{"formula": "rhombohedral RhCdF6", "sg": "#148", "xc": "r2SCAN meta-GGA", "r.m.s. amplitude of thermal vibration of Cd along the c-axis at T = 298 K [Å]": 0.121, "rms displacement of Cd perpendicular to c at 298 K [Å]": 0.136, "r.m.s. amplitude of thermal vibration of Rh along the c-axis at T = 298 K [Å]": 0.101, "rms displacement of Rh perpendicular to c at 298 K [Å]": 0.110, "r.m.s. amplitude of thermal vibration of F along the c-axis at T = 298 K [Å]": 0.156, "rms displacement of F perpendicular to c at 298 K [Å]": 0.150}